Computed values

Formula  Space group  System  Method  Remark  N(E) within ~0.2 eV of E_F [states/eV per atom]
CaSn4Se6  -  film, in (100) orientation,, around 9 Å in thickness, indices relative to the ordered structure's axes  rev-vdW-DF2  -  0.423
PdAgZn2  Fm-3m  (110) surface, 4.3 Å film  HISS  doubtful  0.245
cubic CaZn(110) surface  Pm-3m  film thickness 5.1 Å  hybrid DFT (HSE06)  -  0.645
NbPtSi  Pnma  (001) surface, 3.7 Å film  DFT (r2SCAN)  -  0.668